First-principles data

1. tetragonal AuMg₄Y₅ (space group P4/mmm, #123): r²SCAN Bader volume averaged over Y sites 21.9 Å3, Bader volume averaged over Mg sites 30.1 Å3, Bader volume averaged over Au sites 36.1 Å3